Calculations on Al2Pd2MgSc in P-3m1 with r²SCAN yield a resistivity times mean free path along worst axis of 10.7 ×10⁻¹⁶ Ω m². Calculations on Cu5Pd6Zr in Cmmm with r²SCAN yield a resistivity times mean free path along worst axis of 18.8 ×10⁻¹⁶ Ω m². Calculations on La2Ir2Ge in C2/c with r²SCAN yield a resistivity times mean free path along worst axis of 33.0 ×10⁻¹⁶ Ω m². With r²SCAN, we obtain for V3CoS8 in P6_3mc a resistivity times mean free path along worst axis of 107 ×10⁻¹⁶ Ω m² and a spin polarisation of current of 86 %. With r²SCAN, we obtain for ZrScY2 in P4mm a resistivity times mean free path along worst axis of 27.6 ×10⁻¹⁶ Ω m². With r²SCAN, we obtain for AlMg6Ca in Amm2 a resistivity times mean free path along worst axis of 15.0 ×10⁻¹⁶ Ω m². With r²SCAN, we obtain for CuCo3Y4 in Pmm2 a resistivity times mean free path along worst axis of 50.5 ×10⁻¹⁶ Ω m². With r²SCAN, we obtain for CuIr6Ru in P4/mmm a resistivity times mean free path along worst axis of 9.66 ×10⁻¹⁶ Ω m². Calculations on ZrHfCN in R3m with r²SCAN yield a resistivity times mean free path along worst axis of 11.0 ×10⁻¹⁶ Ω m². Calculations on Ni2CeSrGe4 in Amm2 with r²SCAN yield a resistivity times mean free path along worst axis of 32.9 ×10⁻¹⁶ Ω m². With r²SCAN, we obtain for Bi2Pd7SbAs2 in I4/mmm a resistivity times mean free path along worst axis of 78.9 ×10⁻¹⁶ Ω m². With r²SCAN, we obtain for KAg2 in P63/mmc a resistivity times mean free path along worst axis of 22.4 ×10⁻¹⁶ Ω m².